crystal & space group & theory & calculated band gap [eV] \\
\hline
C6N4 & Pm-3m & LDA & 3.16 \\